DFT results

| Compound | Space group | Functional | Result |
|---|---|---|---|
| hexagonal GaGdRh | P6̄2m, hexagonal | DFT (PBEsol) | magnetization M 2.35 μ_B/atom |
| rhombohedral Sc₆SnTe₁₀ | R3̄m, rhombohedral | HSE06+D3 | calculated band gap Eg 0.64 eV |